[r2SCAN] Heusler Co2ZrSn [Fm-3m], (331) surface: work function = 3.67 eV
[r2SCAN] Si4 Ti3 Zr2 [P2₁/c], (102) face: work function = 3.99 eV
[r2SCAN] Cr3Si-type triniobium aluminide, (321) face: work function = 3.77 eV
[r2SCAN] In1 Ni2 Y2 [Cmmm], (111) face, no spin: work function = 3.59 eV
[r²SCAN+rVV10] NbSe3 [P21/m], (001) surface: work function = 4.81 eV
[r2SCAN] N3 O1 Ti3 [I4̄3m], (100) face: work function = 3.91 eV
[r2SCAN] Cu18 P18 Sc1 Sr17 [P3̄m1], (101̄0) face: work function = 3.05 eV
[r²SCAN+rVV10] Ag1 Bi2 Y1 [P4/nmm], (102) face: work function = 4.11 eV
[r2SCAN] Ga1 Ti6 Zn1 [Pm3̄], (221) face: work function = 3.65 eV
[r2SCAN] Ca3Ni2Ga9 [Immm], (001) surface, no spin: work function = 3.35 eV
[r2SCAN] Zr3O [R-3c], (11-23) surface: work function = 3.68 eV
[r2SCAN] N2 V3 [R3̄c], (112̄3) face: work function = 4.29 eV
[r2SCAN] tetragonal dichromium boride, (112) face, no spin: work function = 4.03 eV; vs observed: Cr2B (phase not stated): work function 2.46 eV (thermionic emission)
[r2SCAN] Sr2PdIn6 [P-3m1], (20-21) surface: work function = 3.54 eV
[r2SCAN] LaNi2PtB [Imma], (010) surface, no spin: work function = 4.12 eV
[r2SCAN] Ca4 Hg3 Sb1 [I4/mmm], (100) face: work function = 3.19 eV